Computed values

| Formula | Space group | Case | Method | Remark | Result |
|---|---|---|---|---|---|
| α-quartz SiO2 | P3221 | Mg on Si's site next to interstitial K, charge -1 | r²SCAN | such values missed their lab check | initial-state O 1s binding-energy shift from the perfect crystal (one atom 3.8 Å from the defect's centre, the higher in value of 2 sorts there) -0.17 eV; initial-state Si 2p binding-energy shift from the perfect crystal (one atom 3.9 Å from the defect's centre) -0.36 eV; initial-state O 1s binding-energy shift from the perfect crystal (one atom 3.9 Å from the defect's centre) -0.14 eV; initial-state Si 2p binding-energy shift from the perfect crystal (one atom 4.0 Å from the defect's centre) -1.87 eV; initial-state Si 2p binding-energy shift from the perfect crystal (one atom 4.4 Å from the defect's centre) -0.14 eV |
| HfZrO4 | Pc | Si on Hf's site next to interstitial O, polar orthorhombic phase, Hf and Zr in alternate (001) planes, charge 0 | r²SCAN | such values missed their lab check | initial-state O 1s binding-energy shift from the perfect crystal (one atom 2.6 Å from the defect's centre) -0.74 eV; initial-state O 1s binding-energy shift from the perfect crystal (one atom 2.7 Å from the defect's centre) 0.27 eV; initial-state O 1s binding-energy shift from the perfect crystal (one atom 3.1 Å from the defect's centre) 0.06 eV; initial-state O 1s binding-energy shift from the perfect crystal (one atom 3.3 Å from the defect's centre) -0.03 eV; initial-state O 1s binding-energy shift from the perfect crystal (one atom 3.4 Å from the defect's centre) 0.03 eV; initial-state O 1s binding-energy shift from the perfect crystal (one atom 3.8 Å from the defect's centre, the lower in value of 2 sorts there) -0.25 eV |